single ruthenium adatom on a pseudomorphic nickel monolayer on ruthenium (0001) / GGA-PBEsol (remark: the same calculation in r2SCAN+rVV10 missed its lab check on metal adatoms; the added element's arrangement is assumed; one such structure, met by chance) / E_ads relative to the isolated atom, incorporated or surface-restructured configuration -6.421 eV
single Ru adatom at a type-A step edge (square microfacet) of Ag(111) / r2SCAN+rVV10 (remark: this method missed its lab check on metal adatoms; one such structure, met by chance) / E_ads relative to the isolated atom, incorporated or surface-restructured configuration -3.960 eV
single Mo adatom on Cu(100) with 0.25 ML Sb substituted into the top layer / r2SCAN+rVV10 (remark: this method missed its lab check on metal adatoms; a lower site may have been missed; the added element's arrangement is assumed; one such structure, met by chance) / E_ads relative to the isolated atom, incorporated or surface-restructured configuration -4.394 eV
one adsorbed ruthenium atom at a step with a triangular microfacet (B type) on the (111) surface of nickel / RPBE (remark: the same calculation in r2SCAN+rVV10 missed its lab check on metal adatoms; one such structure, met by chance) / E_ads relative to the isolated atom, incorporated or surface-restructured configuration -4.946 eV
single Zr adatom on one-layer MoS₂ / r2SCAN+rVV10 (remark: this method missed its lab check on metal adatoms; one such structure, met by chance) / E_ads relative to the isolated atom, incorporated or surface-restructured configuration -4.212 eV
one Ru adatom on 0.25 ML C/Rh(111) / GGA-PBEsol (remark: the same calculation in r2SCAN+rVV10 missed its lab check on metal adatoms; the added element's arrangement is assumed; one such structure, met by chance) / E_ads relative to the isolated atom, incorporated or surface-restructured configuration -8.529 eV
a single Al adatom at a B step (with a triangular microfacet), with In in every second site of its edge, of Al(111) / r2SCAN+rVV10 (remark: this method missed its lab check on metal adatoms; the added element's arrangement is assumed; one such structure, met by chance) / E_ads relative to the isolated atom, incorporated or surface-restructured configuration -3.709 eV
a single N adatom on bare tetragonal W2N(001), of the β-Mo2N type / rev-vdW-DF2 (remark: not checked against measurements; the surface is metastable, as it has a lower form; one such structure, met by chance) / E_ads relative to the isolated atom, incorporated or surface-restructured configuration -6.164 eV
isolated Mo adatom at an Sn-alloyed close-packed step edge on Mo(110) (Sn in alternate edge sites) / r2SCAN+rVV10 (remark: this method missed its lab check on metal adatoms; the slab's magnetism may be an artefact; the added element's arrangement is assumed; one such structure, met by chance) / E_ads relative to the isolated atom, incorporated or surface-restructured configuration -5.623 eV